According to MACE-MPA-0 (machine-learned potential), AgLiCdSiS4 [I-4, no. 82] has a ΔEf of -0.72 eV per atom. According to EAM (force field), ZrTiMoPd [F-43m] has a minimum optical phonon frequency ω_min at the Γ point (imaginary modes negative) of 157.5 cm-1.